Simulation summary

We ran r²SCAN+rVV10 on bilayer TaTe2 (remark: this method failed a lab check: work of separation) and found that its energy per unit area required to separate the layers is 0.451 J/m².
We ran r²SCAN+rVV10 on tetragonal Ir3Si(001)/rhombohedral Bi2GeTe4(0001) (remark: this method failed a lab check: work of separation) and found that its work per unit area to separate the interface into two free surfaces is 2.08 J/m².
We ran r²SCAN+rVV10 on tetragonal Co2B(101)/face-centered cubic Au(110), coincidence cell 3 and found that its work per unit area to separate the interface into two free surfaces is 2.85 J/m², its d_min (film–substrate) is 2.21 angstrom and its work function difference (Co2B minus Au) is -0.500 eV.
We ran r²SCAN+rVV10 on body-centered cubic Nb(110)/cubic BAs(110) (remark: this method failed a lab check: work of separation) and found that its work per unit area to separate the interface into two free surfaces is 3.97 J/m².
We ran r²SCAN+rVV10 with HSE06 band edges on the hexagonal TlInS2(0001)/rhombohedral NaInS2(10-11) interface and found that its valence band offset (TlInS2 relative to NaInS2) is 1.50 eV and its conduction band offset (TlInS2 relative to NaInS2) is -0.523 eV.
We ran r²SCAN+rVV10 on Im-3m Mo(110) on C2/m Al2O3(100), fit 2 and found that its d_min (film–substrate) is 2.39 angstrom and its interface dipole is 1.45 eV.
When cobalt monotelluride (P63/mmc, hexagonal) is calculated with DFT (r2SCAN), the volume is 18.6 A^3/atom.
When GeSe on HfNI is calculated with r²SCAN+rVV10 with HSE06 band edges, the conduction band offset (GeSe relative to HfNI) is 0.724 eV.
We ran r²SCAN+rVV10 on P42/mnm ZnF2(100) on Fm-3m LaP(100) and found that its work per unit area to separate the interface into two free surfaces is 0.807 J/m², its d_min (film–substrate) is 2.36 angstrom and its interface dipole is 1.67 eV.
We ran r²SCAN with HSE06 band edges on the interface between Yb and Ga2AsP(001) (remark: this method failed a lab check: a barrier's change between two contacts on one III–V crystal; this method failed a lab check: a barrier's change between two nitrides or other such compounds on Si or Ge) and found that its Schottky barrier to the conduction band is 0.532 eV and its Schottky barrier to the valence band is 1.28 eV.
When I41/amd YSi2(103) on P4/mbm Nb3B2(100) is calculated with r²SCAN+rVV10, the work per unit area to separate the interface into two free surfaces is 3.54 J/m², the d_min (film–substrate) is 2.02 angstrom and the work function difference (YSi2 minus Nb3B2) is 0.933 eV.
When Cmcm BaPdS2(110) on Pm-3m BaSnO3(110) is calculated with r²SCAN+rVV10, the work per unit area to separate the interface into two free surfaces is 0.674 J/m², the d_min (film–substrate) is 2.60 angstrom and the interface dipole is -0.868 eV.
We ran r²SCAN+rVV10 on R-3m GeSb2Te4(0001) on R-3m Sb2Te3(0001) and found that its work per unit area to separate the interface into two free surfaces is 0.340 J/m², its d_min (film–substrate) is 3.87 angstrom and its interface dipole is -0.00203 eV.
When Ir(001)/rutile-structured SiO2(100) is calculated with r²SCAN+rVV10 (remark: this method failed a lab check: a work of adhesion's change between two substrates), the reversible work per unit area to separate the interface into two free surfaces is 0.400 J/m², the work of adhesion (capped at twice the metal surface energy) is 0.399 J/m² and the wetting angle is 153 deg.
We ran r²SCAN+rVV10 on cubic NiAl(110)/rhombohedral GeTe(11-20) (remark: this method failed a lab check: work of separation) and found that its work per unit area to separate the interface into two free surfaces is 1.24 J/m².
When Bi(0001)/KBr(110) is calculated with r²SCAN+rVV10, the interface spacing is 3.34 angstrom.
We ran r²SCAN+rVV10 with HSE06 band edges on the PtS2/HfS2 vdW heterojunction and found that its conduction band offset (PtS2 relative to HfS2) is 0.580 eV.
When P63/mmc MoTe2(0001) on R-3 MgPdF6(0001) is calculated with r²SCAN+rVV10, the work per unit area to separate the interface into two free surfaces is 0.567 J/m², the d_min (film–substrate) is 2.80 angstrom and the interface dipole is -3.47 eV.
We ran r²SCAN+rVV10 on ζ-Fe2N-type W2C(111)/monoclinic HfO2(111) (remark: this method failed a lab check: work of separation) and found that its work per unit area to separate the interface into two free surfaces is 2.52 J/m².
We ran r²SCAN+rVV10 with HSE06 band edges on a cubic Mo3Si(110)/cubic AlAs(110) stack (remark: this method failed a lab check: a barrier's change between two metals on one substrate) and found that its Schottky barrier to the conduction band is 0.828 eV and its Schottky barrier to the valence band is 1.15 eV.
We ran r²SCAN+rVV10 on Im-3m Mo(100) on Pm-3m Mg3NF3(100) (remark: this method failed a lab check: work of separation) and found that its work per unit area to separate the interface into two free surfaces is 1.50 J/m².
We ran r²SCAN+rVV10 on B2 NdHg(110)/B1 KF(100), coincidence cell 2 and found that its d_min (film–substrate) is 2.50 angstrom and its interface dipole is 3.25 eV.
When AlN/Al0.875Ga0.125N on GaN(0001) is calculated with HSE06 with spin–orbit coupling, the conduction band offset (Al0.875Ga0.125N relative to AlN) is -0.273 eV, the calculated bandgap of AlN is 5.08 eV and the calculated bandgap of Al0.875Ga0.125N is 4.80 eV.
When calcium difluoride (Pnma, orthorhombic) is calculated with r²SCAN+rVV10, the shear modulus μ is 39 GPa and the Young's modulus is 103 GPa. Experimentally, CaF2 (Fm-3m) has a shear modulus of 42.8 GPa (295.5 K, Hill average of single-crystal constants) and a Young's modulus of 110 GPa (295.5 K, Hill average of single-crystal constants).
When a face-centered cubic Al(111)/orthorhombic BiNbO4(100) stack, coincidence cell 2 is calculated with r²SCAN+rVV10 with HSE06 band edges (remark: this method failed a lab check: a barrier's change between two metals on one substrate), the Schottky barrier to the conduction band is 1.12 eV and the Schottky barrier to the valence band is 3.02 eV.
When hexagonal Ru(10-10)/hexagonal SrAgP(10-12), coincidence cell 2 is calculated with r²SCAN+rVV10 (remark: this method failed a lab check: work of separation), the work per unit area to separate the interface into two free surfaces is 2.85 J/m².
When face-centered cubic Al(100)/chalcopyrite MgGeP2(110) is calculated with r²SCAN+rVV10, the d_min (film–substrate) is 2.34 angstrom and the interface dipole is -0.0867 eV.
When monoclinic HfSe3(001)/tetragonal BaTiO3(100) is calculated with r²SCAN+rVV10, the work per unit area to separate the interface into two free surfaces is 0.483 J/m² and the d_min (film–substrate) is 3.36 angstrom.
We ran r²SCAN+rVV10 on 1L WSi2N4 supported on In(101) and found that its work of adhesion W_adh for rigid separation is 0.311 J/m², its interface distance d is 3.54 angstrom, its contact work function is 3.93 eV and its vacuum level change (sheet-covered minus bare surface) is -0.302 eV.
We ran DFT (r2SCAN) on an amorphous Al0.6B0.4O1.5/GaN gate stack (remark: a learned potential made the glass) and found that its density of the dielectric is 2.36 g/cm³ and its ε_inf (insulator) is 2.34.
When CoAl on Si(001) is calculated with DFT (r2SCAN), the interface energy per unit area is 0.982 J/m².
We ran r²SCAN+rVV10 on cubic TaC(100)/tetragonal BaCu2O2(112) (remark: this method failed a lab check: work of separation) and found that its work per unit area to separate the interface into two free surfaces is 1.66 J/m².